DFT results

* Na2Si4O9 (P21/c): r2SCAN+rVV10 mean atomic volume 12.6 Å^3/atom
* ZnMg15S16 (I-43m): DFT (r2SCAN) shear modulus G 22 GPa, Young modulus 58 GPa
* KLi2P (Pmmn), (001) surface, slab: large: the study of adsorption in HSE06 (starting from r2SCAN's structures) E_ads of CO (HSE06) -0.32 eV
* Cs3SiB11H2 (I4mm): r2SCAN+rVV10 dominant facet family's share of the equilibrium crystal shape (ECS) area 84 %, equilibrium crystal shape (ECS) elongation 1
* TaYb2N3 (C2/c): DFT (r2SCAN) ρ 10.58 g/cm3, E_hull (compound itself excluded from the hull) 153 meV/atom, atomisation energy per atom 5.86 eV/atom
* VCuTl2Se4 (P2/c): r2SCAN+rVV10 mean atomic volume 25.9 Å^3/atom
* In3Ag8 (C2/m): DFT (r2SCAN) bulk modulus K 90 GPa
* WLaCaLiO6 (P-1): DFT (r2SCAN) bulk modulus K 101 GPa
* HfCa2GeO6(001) (P21/c), against: GaAs: band alignment (HSE06, as a correction to r2SCAN) (remark: from the mean of two faces 1.8 eV apart; about 1.4 eV less on a face of like energy) HSE06 CBO vs. GaAs 3.78 eV
* Zr2Si (I4/mcm), (101) surface: r2SCAN+rVV10 surface energy σ 2.32 J m⁻²
* PtMn(001) (Pnma): DFT (r2SCAN) surface energy σ 1.89 J m⁻²
* Ni2La3Li3Ge (P-62m): DFT (r2SCAN) net magnetic moment μ 0.00 μB per atom
* Ni2Pr2Li (P4/mbm): DFT (r2SCAN) (remark: 4f moments left out) net magnetic moment μ 0.00 μB per atom
* NiTiH3(010) (Cmcm): DFT (r2SCAN) r2SCAN-calculated energy of nondissociative adsorption of H2 -0.24 eV
* Ta5IrGa2 (I4/mcm): DFT (r2SCAN) theoretical E_gap 0.00 eV
* Ti4SiB7 (Cmcm): DFT-PBEsol formation energy from the elements -1.03 eV/atom